Simulation summary

HSE06 predicts that Cl on O's site next to interstitial H in monoclinic ZrO2 in P21/c (charge -1, spin 1/2, on the O site with 3 Zr at a mean 2.09 Å, about C1 symmetry) has a total spin population on the Cl atoms of 0.02 electrons, a total spin population on the H atoms of 0.01 electrons, a total spin population on the O atoms of 0.26 electrons and a total spin population on the Zr atoms of 0.71 electrons.